DFT results

With PBE+U, we obtain for Li2MnFeO4 (C2/c) a computed VBM–CBM gap of 1.6 eV.